Calculated properties

We ran MVS on Ca2Ta2O7 in Fd-3m and found that its electron effective mass m* is 0.72 m_0.